Simulation summary

BaZnIn6 [P4/mmm, tetragonal] by DFT (r2SCAN) → calculated density 6.69 g/cm³, signed distance to the hull of all other phases (positive above) 7 meV/atom, crystal binding energy relative to isolated atoms 2.56 eV atom⁻¹, electronic density of states at the Fermi level N(EF) 0.28 per eV per atom